DFT results

The (010) surface of PuNiC2 [Amm2] (4.5 Å film) was studied in DFT-PBEsol, where its mean nearest-neighbour distance equals 1.752 Å, its film thickness t from the outermost nuclear positions equals 3.136 Å and its minimum nearest-neighbour distance equals 1.380 Å. BaZn2Sb2 [I4/mmm] was studied in DFT-r2SCAN, where its lattice parameter a equals 4.359 Å and its c equals 14.59 Å. Within OFR2, Ti₂Co₂NiSi₄ [No. 164] is found to have a density of states within about 0.2 eV of the Fermi energy of 0.500 states/eV per atom. Within r2SCAN+D3(BJ), the (110) face of La₂AgP₂O [No. 12] (t_film = 8.0 Å) is found to have an EA of 2.4 eV. Within DFT-r2SCAN, the (110) surface of LiNbFeSn [F-43m] (8.6 Å film) is found to have a magnetic moment per atom of 0.2 μB per atom. The (110) face of YScGe₂ [No. 26] (t_film = 9.4 Å) was studied in optB86b-vdW, where its density of states within about 0.2 eV of the Fermi energy equals 0.488 states/eV per atom. Within DFT-r2SCAN, a neutral Ti-site vacancy (site 7 of 9) in Ti₁₃Si₃ [No. 25] (32 atoms/cell) is found to have a density of states within about 0.4 eV of the Fermi energy of 1.030 states/eV per atom. Ag3Au5Sn [Imm2] was studied in DFT (LDA) (remark: doubtful: it includes the strain energy of another functional's geometry), where its formation energy equals 0.0 eV per atom. Within DFT-r2SCAN, ScHf₂Zr₄Ti [No. 123] is found to have a lattice parameter a of 4.465 Å and a c of 8.980 Å. Within DFT-r2SCAN, MnAu₂Ag₆ [No. 12] is found to have a minimum nearest-neighbour distance of 2.803 Å. Within DFT-HSE06, the (110) face of Y₂ZrAs₃ [No. 139] (t_film = 8.4 Å) (remark: doubtful: it includes the strain energy of another functional's geometry) is found to have an E_surf of 0.7 J/m². Within HISS+SOC, Sn₄TeS₇ [No. 156] is found to have a computed lowest direct band-gap energy E_dir of 1.597 eV. rutile molybdenum(IV) oxide was studied in vdW-DF2, where its density of states within about 0.2 eV of the Fermi energy equals 0.358 states/eV per atom, its spin polarization around the Fermi energy equals 40.15 % and its largest local magnetic moment (spin contribution) equals 1.754 μ_B. The (110) face of TaRuO₄ [No. 109] (t_film = 4.8 Å) was studied in DFT-r2SCAN, where its ionization potential equals 6.2 eV. A neutral Cu interstitial in CuCo2Te4 [I41/amd] (28-atom cell) was studied in HISS, where its density of states within about 0.4 eV of the Fermi energy equals 0.200 states/eV per atom. The (001) face of YbPtGe [No. 62] (t_film = 7.4 Å) was studied in DFT-PBEsol, where its E_surf equals 1.5 J/m².